Calculated properties

[HSE06] Cs2SrMgBi2 (space group P-4m2): calculated band gap Eg = 1.06 eV
[rSCAN] InAgPtMg (space group F-43m): DOS within ~0.2 eV of EF = 0.278 states/eV per atom, Fermi-surface average of vF = 12.26 10⁵ m/s
[r2SCAN] ordered In0.5Ga0.5As (space group Pmm2): DOS within ~0.2 eV of EF = 0.358 states/eV per atom
[PBEsol] InTlCl3 (space group R3), (0001)-plane biaxial strain: +1.5%, cell clamped out of plane: static dielectric constant ε0 = 15.3
[LDA] Nb2Li2Se3Te (space group P3m1) (remark: without LO-TO splitting): ω_max(Γ) = 393 cm-1
[evGW0@r²SCAN] ZnSrBa2S4 (space group Cmmm): calculated band gap Eg = 2.72 eV
[HSE06] AlY3N (space group Pm-3m), under biaxial strain of -1.6% in the (111) plane: calculated band gap Eg = 0.00 eV
[PET-OMAD-S (machine-learned potential)] AgYTe2 (space group C2/m): K0 = 53 GPa